DFT results

Calculations on an F atom (bonded to C; one of 3 alike) of intact adsorbed CF3COOH on bare RuAl(110) surface (areal coverage of 1.00 per square nanometer) with r2SCAN on r2SCAN+rVV10 geometries yield a F Bader charge (ground state) of -0.67 e, a F Bader charge (core-hole state, incl. hole charge) of 0.04 e, a Bader electrons gained by the adsorbate upon core-hole creation (overestimates the charge transfer) of 0.42 and a spread of initial-state F 1s binding-energy shifts over like sites (maximum minus minimum) of 0.07 eV.

With r2SCAN, we obtain for an excess fluorine atom in a-Ti42Si8N50 (in one cell, at the highest saddle of the easiest endless path, with nearby atoms Si 1.71, Ti 2.23, Ti 2.40, Ti 2.42 Å away) (remark: a learned potential made the glass) an atoms-in-molecules (AIM) net charge on the F atom of -0.92 e, an approximate partial molar volume of fluorine (per atom) of 1.6 Å³ and a largest displacement of any host atom (here N) of 1.16 angstrom.

Calculations on an F atom (bonded to W; one of 6 alike) of gaseous tungsten hexafluoride (WF6) (isolated molecule) with r2SCAN on r2SCAN+rVV10 geometries yield a F Bader charge (ground state) of -0.57 e and a F Bader charge (core-hole state, incl. hole charge) of 0.07 e.

With r2SCAN on r2SCAN+rVV10 geometries, we obtain for an F atom (in F5Mo; bonded to Mo, and to Al of the surface; one of 3 alike) of the adsorbed product of the step MoF6 → MoF5* + F* on bare (0001) surface of α-Al2O3 (areal coverage of 0.73 per square nanometer) (remark: the product may have lower forms; less sure, as electrons probably drifted into a level that the hole pulls down) a F Bader charge (core-hole state, incl. hole charge) of -0.02 e and a Bader electrons gained by the adsorbate upon core-hole creation (overestimates the charge transfer) of 0.30.

Calculations on an F atom (in C4HF5, which has no bond to the surface; bonded to C; F-C 1.34 Å) of reacted hexafluorobutadiene (split into C4HF5 (with H from the slab, with no bond to the surface) and HF (with H from the slab, with no bond to the surface)) on (111)-oriented TiN with O on every N site of the next growth layer and H attached to one of every three such O atoms (areal coverage of 1.08 per square nanometer) with r2SCAN on r2SCAN+rVV10 geometries (remark: an idealized termination; other products may be lower) yield a F Bader charge (ground state) of -0.65 e.

Calculations on an F atom (in F5Mo; bonded to Mo; 4.0 Å above the adsorbate-free surface's top heavy atom) of reacted MoF6 (split into F5H2MoN (with NH2 from the slab, with no bond to the surface) and F (on Si)) on Si3N4(0001) (β phase, NH2: 6.0 nm⁻², NH: 6.0 nm⁻²) (areal coverage of 0.67 per square nanometer) with r2SCAN on r2SCAN+rVV10 geometries (remark: other products may be lower) yield a F Bader charge (ground state) of -0.58 e.

With r2SCAN on r2SCAN+rVV10 geometries, we obtain for an F atom (in F5Mo; bonded to Mo, and to W of the surface; one of 4 alike) of the adsorbed product of the step MoF6 → MoF5* + F* on pristine W(110) (areal coverage of 0.88 per square nanometer) (remark: the product may have lower forms) a F Bader charge (ground state) of -0.69 e, a F Bader charge (core-hole state, incl. hole charge) of -0.04 e, a Bader electrons gained by the adsorbate upon core-hole creation (overestimates the charge transfer) of 0.59 and a spread of initial-state F 1s binding-energy shifts over like sites (maximum minus minimum) of 0.12 eV.

Calculations on F on O's site next to interstitial F in InGaZnO4 [P2/m] (Ga and Zn ordered in rows, charge 0, on the O site with 2 Ga at 1.89 to 1.90 Å and 2 Zn at 1.99 to 2.34 Å, atom: F with 1 Ga at 1.90 Å, 2 Zn at 1.95 to 2.16 Å, 1 F at 2.24 Å and 2 O at 2.35 to 2.36 Å, part of the defect) with r2SCAN yield a net Bader charge on F in the ground state of -0.78 e.

Calculations on the N–F complex (N_{O}–F_{O}) in ordered Hf0.5Zr0.5O2 [Pc, #7] (polar orthorhombic phase, Hf and Zr in alternate (001) planes, charge 0, on the O site with 2 Zr at 2.04 to 2.16 Å and 1 Hf at 2.13 Å and the O site with 2 Hf at 2.12 to 2.24 Å and 2 Zr at 2.15 to 2.26 Å, atom: F with 2 Zr at 2.12 to 2.33 Å, 1 Hf at 2.26 Å, 1 N at 2.53 Å and 3 O at 2.66 to 2.74 Å, part of the defect) with r2SCAN yield a net Bader charge on F in the ground state of -0.81 e.

Calculations on an F atom (in C4F5; bonded to C; F-C 1.36 Å; one of 4 alike) of reacted hexafluorobutadiene (split into C5H3F5 (with CH3 from the slab, with no bond to the surface) and F (on Si)) on a-SiO2 (4.1 Si-CH3/nm²) (areal coverage of 0.69 per square nanometer) with r2SCAN on r2SCAN+rVV10 geometries (remark: one small patch, and a learned potential made the glass; other products may be lower) yield a F Bader charge (ground state) of -0.67 e, a F Bader charge (core-hole state, incl. hole charge) of 0.05 e, a Bader electrons gained by the adsorbate upon core-hole creation (overestimates the charge transfer) of 0.12 and a spread of initial-state F 1s binding-energy shifts over like sites (maximum minus minimum) of 0.12 eV.

With r2SCAN on r2SCAN+rVV10 geometries, we obtain for an F atom (bonded to Si of the surface; one of 2 alike) of reacted SF4 (split into F2S (on Si) and 2 × F (on Si)) on H-terminated Si(100)-(2×1) (one H per dimer atom) (areal coverage of 0.85 per square nanometer) (remark: other products may be lower) a F Bader charge (ground state) of -0.85 e, a F Bader charge (core-hole state, incl. hole charge) of -0.04 e, a Bader electrons gained by the adsorbate upon core-hole creation (overestimates the charge transfer) of 0.19 and a spread of initial-state F 1s binding-energy shifts over like sites (maximum minus minimum) of 0.33 eV.

Calculations on an F atom (bonded to H, and to Ti of the surface) of intact adsorbed HF on clean C54-TiSi2(001) slab (areal coverage of 0.64 per square nanometer) with r2SCAN on r2SCAN+rVV10 geometries (remark: the thin slab distorts; the surface is metastable, as it has a lower form) yield a F Bader charge (ground state) of -0.82 e, a F Bader charge (core-hole state, incl. hole charge) of -0.12 e and a Bader electrons gained by the adsorbate upon core-hole creation (overestimates the charge transfer) of 0.66.

With r2SCAN on r2SCAN+rVV10 geometries, we obtain for an F atom (bonded to I, and to Cu of the surface; F-I 2.13 Å, F-surface Cu 2.12 Å; one of 2 alike) of intact adsorbed IF5 on pristine Cu(111) (areal coverage of 1.14 per square nanometer) (remark: partly dissociated, with a bond stretched by over 18%) a F Bader charge (ground state) of -0.68 e, a F Bader charge (core-hole state, incl. hole charge) of -0.05 e and a Bader electrons gained by the adsorbate upon core-hole creation (overestimates the charge transfer) of 0.55.

With r2SCAN, we obtain for F migration by the interstitial mechanism in TiAl [P4/mmm] (at the highest saddle for diffusion in three dimensions, F next to 1 Al and 2 Ti) (remark: run without spin, though r2SCAN would give the crystal moments) a QTAIM atomic charge q(F) of -0.99 e and a fluorine atomic volume V from Bader partitioning of 9.6 Å³.

With r2SCAN, we obtain for the Si–F complex (Si_{Zr}–F_{O}) in monoclinic ZrO2 [P2_1/c, #14] (charge +1, on the O site with 3 Zr at 2.05 to 2.16 Å, atom: F with 2 Zr at 2.15 to 2.24 Å, 3 O at 2.57 to 2.75 Å and 1 Si at 2.59 Å, part of the defect) a net Bader charge on F in the ground state of -0.80 e.

With r2SCAN on r2SCAN+rVV10 geometries, we obtain for an F atom (bonded to Si; one of 2 alike) of intact adsorbed SiF4 on bare AlN(10-10) surface (areal coverage of 1.08 per square nanometer) (remark: at best metastable, as a reacted form is lower) a F Bader charge (ground state) of -0.82 e.